DFT results

Al3Co/a-Al2O3 | r²SCAN with HSE06 band edges (remark: a learned potential made the glass; doubtful) | Schottky barrier Φ_p 4.66 eV
a-AlO1.29N0.14/GaN heterojunction | r²SCAN with hybrid band edges (remark: a learned potential made the glass) | ΔE_v (semiconductor relative to the insulator) 1.02 eV
CrNb on amorphous HfO2 | r²SCAN with HSE06 band edges (remark: a learned potential made the glass; doubtful) | Schottky barrier Φ_p 4.15 eV
Pb (111)/PbS (100) | r²SCAN+rVV10 with HSE06 band edges (remark: this method failed a lab check: a barrier's change between two metals on one substrate) | Schottky barrier Φ_p 0.820 eV
Rh/a-SiO2 | r²SCAN with HSE06 band edges (remark: a learned potential made the glass; doubtful) | Schottky barrier Φ_p 4.39 eV
Mn3Cd/a-SiO2 | r²SCAN with HSE06 band edges (remark: a learned potential made the glass; doubtful) | Schottky barrier Φ_p 5.40 eV
amorphous Al0.8Sc0.2O0.91N0.39 on GaN | r²SCAN with hybrid band edges (remark: a learned potential made the glass) | ΔE_v (semiconductor relative to the insulator) 0.466 eV
Tc3Si on amorphous Al2O3 | r²SCAN with HSE06 band edges (remark: a learned potential made the glass; doubtful) | Schottky barrier Φ_p 4.09 eV
BiMn/a-SiO2 | r²SCAN with HSE06 band edges (remark: a learned potential made the glass; doubtful) | Schottky barrier Φ_p 5.31 eV
a-Zr0.7Si0.3O2/GaN heterojunction | r²SCAN with hybrid band edges (remark: a learned potential made the glass) | ΔE_v (semiconductor relative to the insulator) 1.11 eV
a-LaTaO4/4H-SiC heterojunction | r²SCAN with hybrid band edges (remark: a learned potential made the glass) | ΔE_v (semiconductor relative to the insulator) 2.20 eV
a-Sc0.8Zr0.2O1.6/4H-SiC heterojunction | r²SCAN with hybrid band edges (remark: a learned potential made the glass) | ΔE_v (semiconductor relative to the insulator) 2.18 eV
Hf3Tl/a-SiO2 | r²SCAN with HSE06 band edges (remark: a learned potential made the glass; doubtful) | Schottky barrier Φ_p 5.34 eV
Ca/a-Al2O3 | r²SCAN with HSE06 band edges (remark: a learned potential made the glass; doubtful) | Schottky barrier Φ_p 5.11 eV
Pt/a-SiO2 | r²SCAN with HSE06 band edges (remark: a learned potential made the glass; doubtful) | Schottky barrier Φ_p 4.12 eV
Bi3Ru on amorphous HfO2 | r²SCAN with HSE06 band edges (remark: a learned potential made the glass; doubtful) | Schottky barrier Φ_p 3.59 eV
Hf3Sc on amorphous HfSiO4 | r²SCAN with HSE06 band edges (remark: a learned potential made the glass; doubtful) | Schottky barrier Φ_p 4.77 eV
Ta (100)/1L-Bi2Se3 contact | r²SCAN+rVV10 with HSE06 band edges (remark: the sheet didn't stay whole; this method failed a lab check: a barrier's change between two contacts, against spectra) | Schottky barrier Φ_p 1.46 eV
Au3Mg/a-HfO2 | r²SCAN with HSE06 band edges (remark: a learned potential made the glass; doubtful) | Schottky barrier Φ_p 3.91 eV
AlSi3/a-HfO2 | r²SCAN with HSE06 band edges (remark: a learned potential made the glass; doubtful) | Schottky barrier Φ_p 4.44 eV
Hf3Mg on amorphous HfO2 | r²SCAN with HSE06 band edges (remark: a learned potential made the glass; doubtful) | Schottky barrier Φ_p 4.48 eV
a-Hf0.8Zr0.2O2/4H-SiC heterojunction | r²SCAN with hybrid band edges (remark: a learned potential made the glass) | ΔE_v (semiconductor relative to the insulator) 2.01 eV
amorphous Zr0.6Y0.4O1.8 on GaN | r²SCAN with hybrid band edges (remark: a learned potential made the glass) | ΔE_v (semiconductor relative to the insulator) 1.15 eV
a-Si0.8Lu0.2O1.9/GaN heterojunction | r²SCAN with hybrid band edges (remark: a learned potential made the glass) | ΔE_v (semiconductor relative to the insulator) 1.86 eV